Q: What does HSE06 give for a boron–nitrogen defect pair (B_Al–N_i) in wurtzite AlN (charge +1, spin 1, about Cs symmetry, nucleus: N with 4 Al at 1.84 to 1.87 Å, 2.64 Å from the atom with the most spin) (remark: the ground state is unsure)?
A: The ¹⁴N principal hyperfine coupling constant (smallest in magnitude) is 1.84 MHz, the ¹⁴N principal hyperfine coupling constant (middle by magnitude) is 2.11 MHz, the largest-magnitude principal value of the ¹⁴N hyperfine tensor is 5.45 MHz and the core contribution to A_iso(¹⁴N) is -1.11 MHz.